Simulation summary

Calculations on a neutral In-on-As antisite in In2BP2As (I-4m2) (30-atom cell) with DFT-LDA (remark: doubtful) yield a N(E) within ~0.4 eV of E_F of 0.231 states/eV per atom.
Calculations on the (001) surface of Si (Ia-3) (13.3 Å film, hydrogen-capped) with rev-vdW-DF2 yield an ionization energy of 4.3 eV.
With DFT-LDA, we obtain for HfTiGe2O8 (P-1) (remark: doubtful: it includes the strain energy of another functional's geometry) a formation enthalpy of -2.8 eV per atom.
Calculations on TiSnSi8C10 (R3m) with GGA-PBEsol (remark: doubtful: the cell and its end members may not have kept one structure) yield an energy of mixing ΔE_mix (reference states: SnSi4C5 and TiSi4C5, both in space group R3m) of 3.967 meV/atom.
With r²SCAN, we obtain for a sheet of BiCrS2Br2 (Pmm2) (1 layer) a net spin moment of 0.5 μ_B/atom.
As measured, SiO2 (quartz, P3121) has a mean surface energy of 0.78 J/m² (powder). With SevenNet-l3i5+D3(BJ) (machine-learned potential), we obtain for a (0001)-oriented surface of α-quartz silica (thickness t = 9.1 Å) a γ_surf of 2.4 J/m².
Calculations on InGaAlAsSb2 (C222) with MACE-MPA-0 (machine-learned potential) yield a bulk elastic modulus of 50 GPa.
With DFT-LDA, we obtain for a (100)-oriented surface of manganese phosphide (Pnma) (thickness t = 7.7 Å) a N(E) within ~0.2 eV of E_F of 0.763 states/eV per atom, an electron spin polarization in an energy window around E_F of -9.96 % and a largest on-site spin moment of 2.595 Bohr magnetons.
With r²SCAN, we obtain for Co3Ni2Si10 (C2/m) a formation enthalpy of -0.4 eV per atom.
With r²SCAN, we obtain for lutetium at the calcium position (LuCa) in cesium calcium chloride (Cmmm) (-1.5% biaxial strain in the (110) plane (indexed on the ordered cell), 1 in 6) (remark: doubtful) a total spin magnetic moment of the cell of 0.920 Bohr magnetons.
With GGA-PBEsol, we obtain for a neutral vacant aluminum site (VAl) (next to 2 Ag and 4 Al) in Hf4AuAgAl6 (C2/m) (36-atom simulation cell, with respect to the elemental phases) a defect formation energy of 2.5 eV.
With revPBE, we obtain for a (110)-oriented surface of pyrite-type nickel disulfide (thickness t = 5.9 Å) a N(E) within ~0.2 eV of E_F of 0.673 states/eV per atom.
With DFT-LDA, we obtain for sulfur at the nitrogen position (SN) (5-fold site) in Ta4N5 (I4/m) (site fraction 1/20) (remark: doubtful: it includes the strain energy of another functional's geometry) a substitution energy of 2.7 eV.
With GGA-PBEsol, we obtain for a (100)-oriented surface of Ga4AlAs5 (Imm2) (thickness t = 4.0 Å) an electron affinity χ of 3.7 eV.
Measurements on HfO2 (phase not stated) find an electron affinity of 2.7 eV. With GGA-PBEsol, we obtain for a (100)-oriented surface of tetragonal hafnium oxide (thickness t = 3.6 Å) an electron affinity χ of 2.2 eV.
Calculations on a (100)-oriented surface of FeB-type titanium monosilicide (Pnma) (thickness t = 6.5 Å) with GGA-PBE (remark: doubtful) yield a N(E) within ~0.2 eV of E_F of 0.589 states/eV per atom.
Calculations on the (0001) surface of K2O (P-3) (9.1 Å film) with GGA-PBE yield a mean nearest-neighbour distance of 2.629 angstrom, a distance between the top and bottom atomic planes of the slab of 8.950 angstrom and a shortest interatomic distance of 2.627 angstrom.
Calculations on a sheet of TiSn2Se6 (C2/m) (1 layer) with DFT-LDA yield a N(E) within ~0.2 eV of E_F of 0.261 states/eV per atom.
With HSE06@PBE, we obtain for a sheet of Sb2Te3 (Pnma) (3 layers) an electron affinity χ of 4.1 eV.
With DFT-LDA, we obtain for the (001) surface of B11 ZrAg (P4/nmm) (13.1 Å film) a N(E) within ~0.2 eV of E_F of 0.990 states/eV per atom.
Calculations on Ta3Nb3C2N4 (C2) with PET-OMat-S (machine-learned potential) yield a shear modulus (VRH average) of 157.2 GPa, a Hill-averaged Young's modulus of 398.0 GPa, a highest Γ-point phonon frequency of the simulation cell of 729.8 cm-1, an energy of mixing ΔE_mix (reference states: TaNbN2 and TaNbC2, both in space group C2) of -38.48 meV/atom, a Poisson's ratio (Voigt–Reuss–Hill average) of 0.266 and a speed of sound (longitudinal, polycrystalline) of 6.840 km/s.
With PBE+D3(BJ), we obtain for a sheet of Mo2S3Se (C2/m) (2 layers) an electron affinity χ of 4.4 eV.
With HSE, we obtain for the (11-20) surface of InAlAsSb (P3m1) (6.5 Å film) an electron affinity χ of 4.2 eV.
With GGA-PBE, we obtain for a neutral vacant strontium site (VSr) in strontium cerate (P3m1) (-1.5% biaxial strain in the (0001) plane of the ordered structure, 45-atom supercell) a total spin magnetic moment of the cell of 2 Bohr magnetons and a largest on-site spin moment of 0.404 Bohr magnetons.